{"formula": "TaFeTe2", "sg": "P3m1", "case": "sheet, 3 layers", "xc": "optB86b-vdW", "DOS near E_F (about ±0.2 eV) [states/eV per atom]": 0.536, "spin polarization near E_F [%]": -48.63, "maximum site-projected spin moment [μB]": 0.872}